Calculated properties

compound & symmetry & functional & remark & enthalpy of mixing ΔH_mix from the Fm3̄m end members InAs and InSb [meV atom⁻¹] \\
\hline
ordered InSb₀.₇₅As₀.₂₅ & #221 & PET-OMAD-S (machine-learned potential) & doubtful: the cell and its end members may not have kept one structure & 25.77 \\